DFT results

## MoCoGe in Pnma, No. 62
r2SCAN results
volumetric mass density: 9.539 g/cc
average nearest-neighbour interatomic distance: 2.392 Å
a: 6.130 Å
lattice constant b: 3.687 Å
unit-cell parameter c: 7.009 Å
⟨dNN⟩ (Mo site, 8-fold coordination): 2.694 Å

## RhNiAgIr3 in Amm2, No. 38
r2SCAN results
volumetric mass density: 16.44 g/cc
average nearest-neighbour interatomic distance: 2.562 Å
a: 2.727 Å
lattice constant b: 4.484 Å
unit-cell parameter c: 13.98 Å
mean distance between the Ir site and its first-shell neighbors: 2.808 Å

## Ti4C3 in R-3m
r2SCAN results
volumetric mass density: 4.681 g/cc
average nearest-neighbour interatomic distance: 2.103 Å
a: 3.074 Å
unit-cell parameter c: 29.58 Å
mean distance between the Ti site and its first-shell neighbors: 2.148 Å

## PtVMoTe6 in Cm, No. 8
r2SCAN+rVV10 results
volumetric mass density: 8.045 g/cc
average nearest-neighbour interatomic distance: 2.673 Å
a: 14.16 Å
lattice constant b: 3.688 Å
unit-cell parameter c: 9.102 Å
angle between the a and c axes of the conventional cell: 105.8 degrees

## RhPt4Ag3 in P3m1, No. 156
PBEsol results
volumetric mass density: 16.30 g/cc
average nearest-neighbour interatomic distance: 2.744 Å
a: 2.755 Å
unit-cell parameter c: 18.70 Å
⟨dNN⟩ (Rh site, 12-fold coordination): 2.761 Å

## CdMnSSe in Pmm2, No. 25, spins antiparallel between neighbouring (110) planes
PBEsol results
volumetric mass density: 4.891 g/cc
average nearest-neighbour interatomic distance: 2.457 Å

## PbVS3 in Cmc21
PBEsol results
volumetric mass density: 5.237 g/cc
average nearest-neighbour interatomic distance: 2.351 Å
a: 6.409 Å
lattice constant b: 12.39 Å
unit-cell parameter c: 5.657 Å
⟨dNN⟩ (Pb site, 12-fold coordination): 3.418 Å

## Ni2AgS4 in P2/m
r2SCAN results
volumetric mass density: 4.916 g/cc
average nearest-neighbour interatomic distance: 2.270 Å
a: 6.000 Å
lattice constant b: 6.957 Å
unit-cell parameter c: 6.439 Å
angle between the a and c axes of the conventional cell: 117.3 degrees

## HgPtF6 in R-3, No. 148
PBEsol results
volumetric mass density: 7.460 g/cc
average nearest-neighbour interatomic distance: 1.985 Å
a: 5.148 Å
⟨dNN⟩ (Pt site, 6-fold coordination): 1.938 Å
measured: density 7.55 g/cm³ (LiSbF6 type, powder), a = 5.13, c = 14.81 Å (LiSbF6 type, powder)

## RbLi2CrO4 in I-42m, No. 121, spins antiparallel between neighbouring (110) planes
PBEsol results
volumetric mass density: 3.440 g/cc
average nearest-neighbour interatomic distance: 1.927 Å

## Ti4PdCu in I422, No. 97
r2SCAN results
volumetric mass density: 6.244 g/cc
average nearest-neighbour interatomic distance: 2.605 Å
a: 6.218 Å
unit-cell parameter c: 4.972 Å
closest interatomic contact involving palladium: 2.486 Å

## CrFe2Ru in P4mm, No. 99
PBEsol results
remark: not the ground state
volumetric mass density: 9.384 g/cc
average nearest-neighbour interatomic distance: 2.436 Å
a: 2.857 Å
unit-cell parameter c: 5.739 Å
closest interatomic contact involving ruthenium: 2.505 Å

## A15 Nb3Si in Pm-3n, No. 223, biaxial ε∥ = -0.75%, (001) plane
r2SCAN results
volumetric mass density: 7.758 g/cc
average nearest-neighbour interatomic distance: 2.597 Å
distance from niobium to the closest atom in its first coordination shell: 2.492 Å
distance from Nb to its farthest first-shell neighbor: 3.144 Å
out-of-plane strain normal to (001): 0.810 %
measured: unstrained Nb3Si (hexagonal): density 7.8 g/cm³

## Sn3S4Te2 in P3m1, No. 156
r2SCAN+D3(BJ) results
volumetric mass density: 5.248 g/cc
average nearest-neighbour interatomic distance: 2.675 Å
a: 3.795 Å
unit-cell parameter c: 18.76 Å
mean distance between the Sn site and its first-shell neighbors: 2.615 Å

## Nb2VSnSe8 in P3m1, No. 156
rev-vdW-DF2 results
volumetric mass density: 6.010 g/cc
average nearest-neighbour interatomic distance: 2.612 Å
a: 3.559 Å
unit-cell parameter c: 24.86 Å
⟨dNN⟩ (Nb site, 6-fold coordination): 2.627 Å

## strontium orthoplumbate in Cmce, No. 64
PBEsol results
volumetric mass density: 6.598 g/cc
average nearest-neighbour interatomic distance: 2.218 Å
a: 5.908 Å
lattice constant b: 12.41 Å
unit-cell parameter c: 6.131 Å
⟨dNN⟩ (Pb site, 6-fold coordination): 2.166 Å

## SrGaP2O8 in C2/m
r2SCAN results
volumetric mass density: 3.794 g/cc
average nearest-neighbour interatomic distance: 1.650 Å
a: 7.983 Å
lattice constant b: 5.174 Å
unit-cell parameter c: 7.372 Å
angle between the a and c axes of the conventional cell: 93.22 degrees

## Tl2Al2SeS3 in C2/m, No. 12
PBEsol results
volumetric mass density: 4.762 g/cc
average nearest-neighbour interatomic distance: 2.449 Å
a: 10.71 Å
lattice constant b: 5.804 Å
unit-cell parameter c: 14.34 Å
angle between the a and c axes of the conventional cell: 93.56 degrees

## potassium hydrogen difluoride in R-3m, No. 166
PBEsol results
volumetric mass density: 1.918 g/cc
average nearest-neighbour interatomic distance: 1.520 Å
a: 4.035 Å
unit-cell parameter c: 14.38 Å
⟨dNN⟩ (K site, 6-fold coordination): 2.645 Å
measured: KHF2 (I4/mcm): density 2.37 g/cm³

## In2AlGaTe4 in Cm, No. 8
PBEsol results
volumetric mass density: 5.945 g/cc
average nearest-neighbour interatomic distance: 2.792 Å
a: 6.820 Å
lattice constant b: 12.10 Å
unit-cell parameter c: 6.605 Å
angle between the a and c axes of the conventional cell: 121.0 degrees

## Zn3HfSe2Br6 in P21/c, No. 14
PBEsol results
volumetric mass density: 5.131 g/cc
average nearest-neighbour interatomic distance: 2.505 Å
a: 6.952 Å
lattice constant b: 7.362 Å
unit-cell parameter c: 12.80 Å
angle between the a and c axes of the conventional cell: 91.07 degrees

## C6H10Cl4N4Sn in P-1, No. 2
r2SCAN+D3(BJ) results
volumetric mass density: 1.968 g/cc
average nearest-neighbour interatomic distance: 1.288 Å
a: 7.079 Å
lattice constant b: 7.256 Å
unit-cell parameter c: 7.428 Å
⟨dNN⟩ (Sn site, 4-fold coordination): 2.718 Å

## Cr6IrRh in Pm-3, No. 200, biaxial ε∥ = +1%, (001) plane
r2SCAN results
volumetric mass density: 10.26 g/cc
average nearest-neighbour interatomic distance: 2.354 Å
distance from iridium to the closest atom in its first coordination shell: 2.566 Å
distance from Ir to its farthest first-shell neighbor: 2.587 Å
out-of-plane strain normal to (001): -0.803 %

## AuRh7 in Fm-3m, No. 225
r2SCAN results
volumetric mass density: 13.44 g/cc
average nearest-neighbour interatomic distance: 2.716 Å
a: 7.682 Å
⟨dNN⟩ (Au site, 12-fold coordination): 2.716 Å

## SeO2Cl2 in Fdd2, No. 43
r2SCAN+D3(BJ) results
volumetric mass density: 2.695 g/cc
average nearest-neighbour interatomic distance: 1.823 Å
a: 10.19 Å
lattice constant b: 14.56 Å
unit-cell parameter c: 6.042 Å
⟨dNN⟩ (Se site, 2-fold coordination): 1.604 Å

## CuPtI6 in C2/m, No. 12
r2SCAN+D3(BJ) results
volumetric mass density: 6.444 g/cc
average nearest-neighbour interatomic distance: 2.662 Å
a: 7.086 Å
lattice constant b: 11.44 Å
unit-cell parameter c: 7.081 Å
angle between the a and c axes of the conventional cell: 113.7 degrees

## TlInF6 in R-3
PBEsol results
volumetric mass density: 5.752 g/cc
average nearest-neighbour interatomic distance: 2.094 Å
a: 5.396 Å
unit-cell parameter c: 14.88 Å
⟨dNN⟩ (In site, 6-fold coordination): 2.083 Å

## Ni7Ga3 in C2/m, No. 12
PBEsol results
volumetric mass density: 9.226 g/cc
average nearest-neighbour interatomic distance: 2.435 Å
a: 12.79 Å
lattice constant b: 3.627 Å
unit-cell parameter c: 4.992 Å
angle between the a and c axes of the conventional cell: 105.5 degrees

## Zr5Pt3 in P-4m2, No. 115
r2SCAN results
volumetric mass density: 11.32 g/cc
average nearest-neighbour interatomic distance: 2.732 Å
a: 5.337 Å
unit-cell parameter c: 5.362 Å
mean distance between the Zr site and its first-shell neighbors: 2.742 Å

## Zr3TaSe8 in P2/m, No. 10
r2SCAN+rVV10 results
volumetric mass density: 5.966 g/cc
average nearest-neighbour interatomic distance: 2.652 Å

## lanthanum monogermanide in P63/mmc, No. 194, relaxed from the NiAs structure type
r2SCAN results
volumetric mass density: 5.668 g/cc
average nearest-neighbour interatomic distance: 3.152 Å
a: 4.259 Å
unit-cell parameter c: 7.889 Å
closest interatomic contact involving lanthanum: 3.152 Å

## HfW2Sn in P21/m
PBEsol results
volumetric mass density: 15.06 g/cc
average nearest-neighbour interatomic distance: 2.758 Å
a: 4.527 Å
lattice constant b: 3.333 Å
unit-cell parameter c: 9.971 Å
angle between the a and c axes of the conventional cell: 103.0 degrees